r2SCAN + harmonic transition-state theory gives a near-interface N dangling bond back-bonded to two Si for Si3N4 on polar Al0.25Ga0.75N faces (4.8 Å into the amorphous Si3N4 from interface 2, the N face, (000-1), of Al0.25Ga0.75N against Si3N4, total charge 0, reaction: N-H → bare N + H on a nearby anion) (remark: one path at one site in one model; only H's modes are counted; no tunnelling; not checked against measurements) a forward H/D kinetic isotope effect at 125 °C of 3.3, a forward H/D kinetic isotope effect at 400 °C of 2.2, a ratio of reverse rate constants for H and D, k_r(H)/k_r(D), at 125 °C of 3.7 and a ratio of reverse rate constants for H and D, k_r(H)/k_r(D), at 400 °C of 2.3.

harmonic transition-state theory on RPBE//rev-vdW-DF2 predicts that iodine loss from adsorbed SiFI2 (SiFI2* → SiFI* + I*) on the Ni/Si-terminated NiSi(010) slab with bulk axes b < a < c has a log10 of the forward rate constant in s⁻¹ at 200 °C of 11.1, a log10 of the forward rate constant in s⁻¹ at 300 °C of 11.2, a log10 of the forward rate constant in s⁻¹ at 400 °C of 11.3 and a lg(k_rev/s⁻¹) at 300 °C, site-normalised, unit coverages of 3.9.

DD-RSH-CAM gives Fe at an interstitial site in ordered AlSb0.5As0.5 in #115 (an ordered alloy) (remark: a lower state may be missing; a further charge may be stable; this method missed its lab check) a max. stable charge state q of 2 e and a lowest stable defect charge state of 0.00 e.

r2SCAN on r2SCAN+rVV10 geometries gives adsorbed MgCp2 (with a ligand detached from its metal) on am-Al2O3 with a surface OH concentration of 7.2 per nm² (coverage 0.90 per nm²) (remark: one small patch, and a learned potential made the glass; the surface is metastable, as it has a lower form; partly dissociated, with a bond stretched by over 18%; a bond of the surface opens) a vacuum-level shift upon adsorption (vs. the adsorbate-free surface) of 0.85 eV.

HSE06 on r2SCAN geometries gives a Zn atom (bonded to 4 O; 3.96 Å from the defect) at an O vacancy (charge +2; the missing O was bonded to 2 In and 1 Zn; nearest metals In at 2.4 Å, In at 2.4 Å, Zn at 2.7 Å, Zn at 3.0 Å and Zn at 3.4 Å) in amorphous indium-zinc oxide (1:3 In:Zn) (remark: such values missed their lab check; a learned potential made the glass) a ⁶⁷Zn NMR quadrupolar coupling parameter C_Q of -22.3 MHz.

r2SCAN+rVV10 on rescaled rev-vdW-DF2 geometries gives C in a subsurface interstitial site of stepped Rh(211) (1.4 C atoms/nm², most stable site up to 2.15 Å deep) (remark: the same calculation in rev-vdW-DF2 missed its lab check on pure metals; the slab may have a lower magnetic state) an E_abs(C) relative to gas-phase CH4 minus 2 H2 (negative = energetically favorable) of 1.77 eV and an energy relative to adsorbed C of 0.76 eV.

r2SCAN+rVV10 gives HBr/β-Si3N4(10-10) (2.3 molecules nm⁻² adsorbed on the clean surface) (1.32 nm² cell) (remark: a rebuilt layer, which a real surface needn't reach; from a provisional projection) a ⟨ICOHP⟩ of H–N bonds, added H bound to 1 N of -8.60 eV and a mean ICOBI per H–N bond, added H with 1 N neighbours of 0.82.

rev-vdW-DF2 gives the band of the O-H stretch of OH bonded to Si (2 modes per cell) at the reacting site after the step La-O-H* + HfCl4 → La-O-HfCl3* + HCl (earlier: LaCp3 binds at O-H and loses Cp as CpH, then H2O replaces the grafted group's Cp with OH, releasing CpH (twice)) on α-cristobalite SiO2(101) with a single-silanol density of 4.9 nm⁻² (1.6 nm² cell) (remark: such values missed their lab check in r2SCAN+rVV10; the product may have lower forms) an intensity-weighted mean harmonic frequency of 3671 cm-1.

r2SCAN+rVV10 gives the reaction Si-C + H2S → Si-SH + H-C of one molecule with one Si-C bond in hydrogenated amorphous silicon carbide (a-SiC:H, 42 at.% H, Si40C44H60 cell) (at one 1.9 Å bond picked as typical, with the attacked Si bonded to 4 C, and the leaving C to 2 H and 2 Si at angles of 106°, 108° and 109° to the bond, at the transition state) (remark: the glass is a bond-switching model; other bonds change too; the highest of 2 saddles) a q_Bader(attacked Si) of 2.46 e, a leaving C Bader charge of -0.73 e, a Bader charge of the sulfur from the molecule of -0.49 e and a Bader charge on the transferred H atom of 0.06 e.

HSE06+D3(BJ) predicts that an extra oxygen atom in an interstitial position near the boundary between HfO2 (amorphous) and MoS2 (monolayer) (0.1 Å into the monolayer MoS2 from interface 2, bonded to 3 Hf at charge +2, bonded to 3 Hf at charge -2) (remark: one site in one model; includes a wider rearrangement of the stack; the defect moves or rebonds away from this site; this method missed its lab check) has an ε(+2/0) − E_VBM (monolayer MoS2) of 0.61 eV, a (+2/0) transition level below the conduction band minimum of monolayer MoS2 of 1.51 eV, a +2/0 trap level above the valence band edge of amorphous HfO2 of 1.51 eV and an E_CBM(a-HfO2) − ε(+2/0) of 4.04 eV.

r2SCAN gives Sn on Ga's site next to interstitial H in wurtzite GaN in P63mc (in its lowest form at each charge) (remark: the pair may not be bound; not checked against measurements) a P_min (q = +2, E_F at VBM), lowest principal value of the elastic dipole tensor P_ij (P > 0 for expansion) of 10.8 eV, a second-largest principal value of the elastic dipole tensor P_ij at q = +2 with the Fermi level at the valence band edge (positive sign for expansion) of 14.5 eV and a largest elastic dipole eigenvalue at charge +2, Fermi energy at the valence-band maximum (positive if the lattice expands) of 18.6 eV.

PBEsol on HSE06 geometries predicts that an O vacancy (charge 0; 5.7 Å into the amorphous SiO2 from the interface; nearest its centre are Si at 1.4 Å, Si at 1.4 Å and O at 2.3 Å) in a stack of orthorhombic Hf0.5Zr0.5O2(100)/amorphous SiO2 stack (remark: atoms' shifts narrowly missed their lab check; one small model of the interface; the alloy is an ordered stand-in) has a defect-induced initial-state ΔE_B(Si 2p) for one atom at a distance of 3.7 Å from the defect center of 0.05 eV, a defect-induced initial-state ΔE_B(Si 2p) for one atom at a distance of 3.8 Å from the defect center of 0.03 eV and a defect-induced initial-state ΔE_B(O 1s) for one atom at a distance of 3.8 Å from the defect center of 0.01 eV.

HSE06 gives Ge migration by the interstitial mechanism in zinc-blende GaP in F-43m (path: the lowest for long-range travel, charge +2) (remark: a rival form or path lies close; not checked against measurements) a migration volume ΔV_m = ∂E_m/∂P of 3.0 Å³, a strain derivative of the migration barrier for biaxial strain in the (001) plane (tensile positive), minimum over orientations of -25 meV/%, a biaxial strain sensitivity of the activation energy for migration, (001) plane, tension positive, signed maximum over orientations of -8 meV/%, a min. dE_m/dε over orientations (uniaxial stress ∥ [110], tensile ε > 0) of -65 meV/% and a largest (most positive) strain coefficient of the migration energy among orientations, under uniaxial tension along [110] of 41 meV/%.

r2SCAN predicts that Mo segregated at the Σ9 (221)[1-10] symmetric tilt grain boundary in fcc Ir (substituting for Ir 1.7 Å from the boundary plane, one solute atom per 0.89 nm²) (remark: this method missed its lab check) has an E_seg vs. substitutional solute in bulk Ir (E_seg < 0: segregation favored) of 0.15 eV.

RPBE//rev-vdW-DF2 predicts that the breakdown of surface-bound SiI2CH3 to adsorbed CH3 and SiI2 fragments on (010)-oriented ScSi (Sc/Si surface termination, unit cell edges c < a < b) (remark: only an estimate, as no saddle converged; a reactant or product has no intact minimum; further bonds break past the saddle) has an activation energy from the adsorbed reactant of 0.58 eV.

r2SCAN-D4//rev-vdW-DF2 gives solid Mg(C2H12B2N)2(dme) (C2H12B2N has SMILES [BH3-][N+]([BH3-])(C)C) (molecular crystal, space group C2/c, 4 formula units per primitive cell) (remark: the same calculation in rev-vdW-DF2 missed its lab check on differences between like compounds; melting and decomposition are ignored; this method overstates metal-organics' vapor pressures, on average over tenfold) a log₁₀[p_vap(25 °C)/Pa] of -2.7, a log₁₀[p_vap(150 °C)/Pa] of 2.9, a log₁₀[p_vap(200 °C)/Pa] of 4.3, a log₁₀[p_vap(250 °C)/Pa] of 5.4 and a temperature at which the vapour pressure of the solid reaches 1 Torr of 401 K.

rev-vdW-DF2 predicts that the reaction HCl* → Cl* + H* on Si-terminated NbSi2(10-12) precovered with 13.7 O per nm² (1.53 nm² cell) (remark: not checked against measurements; the surface itself rearranges; the layer rearranges into a lower form than its reference; an adsorbed state may be short-lived; only a state on top of the layer, and a chemisorbed one may have been missed; the layer has a lower arrangement that the search missed; may include a further rebuilding of the surface) has a reaction energy with each species adsorbed separately of -2.20 eV.

rev-vdW-DF2 on r2SCAN+rVV10 geometries predicts that one F atom on free-standing monolayer 1H-WS2 lacking two S atoms, one from each face and as near each other as possible (remark: barely checked against measurements) has an E(host) + E(free atom) − E(host + atom) at the lowest-energy site of 4.19 eV, an adsorption energy referenced to ½ F2, at the deepest site of -3.02 eV and a change in adsorption energy from the pristine sheet to the deepest site, negative if more strongly bound of -2.52 eV.

r2SCAN+rVV10 gives the reaction 1/2 O2(g) → O(surface) on bare Au(111) following oxygen adsorption, 1.1 × 10¹⁴ cm⁻² O added (0.87 nm² cell) (remark: this method missed its lab check) an avg. reaction energy, zero to current coverage of -0.20 eV.

LAK + Landauer transport gives nitrogen at the symmetric [001] tilt boundary Σ13 (510) of bcc tungsten (interstitial, 1.3 solute atoms per nm²) (remark: the same calculation in r2SCAN missed its lab check on pure metals' clean boundaries; may not be converged) an increase in resistance-area product over the clean boundary of 0.215 fΩ m², a RA of 1.07 fΩ m², a mean probability of electron backscattering at the interface of 45.5 % and a ballistic Landauer conductance per unit area of 0.4240 ×10¹⁵ S/m².

r2SCAN+rVV10 predicts that a surface O atom (bonded to 2 Cu, and to Si of the adsorbate; level with the adsorbate-free surface's top heavy atom) beside reacted SiH2(NEt2)2 (split into C8H21N2Si (on Cu and O) and H (on Cu)) on bare Cu2O(111) (coverage 0.81 per nm²) (remark: another termination may be more stable; the surface is metastable, as it has a lower form; includes a rearrangement of the slab; other products may be lower) has a distance from O to its nearest bonded Cu neighbour of 1.85 Å, a longest O–Cu bond length of 2.02 Å and a surface–adsorbate O–Si bond length of 1.62 Å.

r2SCAN gives a metal with a share of the trapped electrons at an O vacancy holding one H (charge -1; with two electrons trapped on metals) in amorphous indium-gallium oxide (1:5 In:Ga) (remark: such values missed their lab check, which had only other elements; a learned potential made the glass; some sites may ionize in a larger cell; some sites include a lasting rearrangement of the glass; most sites are probably less stable than at charge +1) an absolute value of C_Q(¹¹⁵In), averaged over 13 In-occupied sites of 313 MHz, a lowest absolute value of C_Q(¹¹⁵In) across 13 sites occupied by indium of 112 MHz, an upper end of the range of ¹¹⁵In C_Q magnitudes at 13 indium sites of 459 MHz and a 1σ spread in the magnitude of C_Q(¹¹⁵In) across 13 In sites of 84 MHz.

HSE06 predicts that a Mg substitutional on Sc paired with a F substitutional on O in cubic Sc2O3 in #206 (in its lowest form at each charge) (remark: the pair may not be bound; not checked against measurements) has a (0/2-) level relative to the valence band maximum of 5.61 eV, a d(E_T − E_V)/dp, 0/-2 level of 18 meV/GPa and a rate of change with pressure of E_C − E_T for the (0/-2) level of -10 meV/GPa.

DD-PBE0 on HSE06 geometries predicts that a Fe substitutional on Ga paired with a C substitutional on O in β-Ga2O3 in #12 (charge +1, spin 2, on the Ga site with 6 O at a mean 2.00 Å and the O site with 3 Ga at a mean 1.87 Å, about Cs symmetry, nucleus: Fe with 5 O at 1.93 to 2.10 Å and 1 C at 2.09 Å, part of the defect and with the most spin) (remark: transition-metal guests' couplings missed their lab check; may be spin-contaminated; the orbital term is left out, and may be large) has an isotropic ⁵⁷Fe hyperfine coupling constant A_iso of -28.5 MHz and a ⁵⁷Fe dipolar hyperfine parameter A_dip (A∥ = A_iso + 2A_dip) of -2.47 MHz.